Calculated properties

With DFT (r2SCAN), we obtain for a Ga atom (bonded to 4 O; 2.61 Å from the defect) at interstitial H (charge -1; as a hydroxyl; nearest metals Ga at 2.4 Å, Zn at 2.5 Å, Ga at 2.6 Å, Zn at 2.6 Å and Zn at 3.0 Å) in underdense amorphous InGaZnO4 of density 5.24 g/cm³ (remark: such values missed their lab check; a learned potential made the glass; metals trap two of the electrons, and in HSE06 such forms are almost never as stable as charge +1; includes a lasting rearrangement of the glass) a C_Q(⁷¹Ga) of 19.4 MHz and a quadrupolar asymmetry parameter ηQ of 0.87.
Calculations on a Ga atom (bonded to 5 O at 1.86 to 2.15 Å) in amorphous Ga2O3 (defect-free, quenched sample 4) with DFT (r2SCAN) (remark: such values missed their lab check; a learned potential made the glass) yield a C_Q(⁷¹Ga) of -11.7 MHz and a quadrupolar asymmetry parameter ηQ of 0.75.
Calculations on a Ga atom (bonded to 4 O; 3.83 Å from the defect) at an O vacancy holding one H (charge +1; as H on metal; the missing O was bonded to 2 Ga and 1 Zn; nearest metals Ga at 1.9 Å, Ga at 2.0 Å, Ga at 3.2 Å, Ga at 3.3 Å and Zn at 3.5 Å) in amorphous oxide of Ga and Zn in the atomic ratio 5:1 with LAK on r2SCAN geometries (remark: such values missed their lab check; a learned potential made the glass) yield a C_Q(⁷¹Ga) of 19.4 MHz.
Calculations on a Ga atom (bonded to 5 O at 1.85 to 2.09 Å) in amorphous oxide of In and Ga in the atomic ratio 1:1 (defect-free, quenched sample 3) with r2SCAN with semicore states (remark: such values missed their lab check; a learned potential made the glass) yield a C_Q(⁷¹Ga) of -20.7 MHz.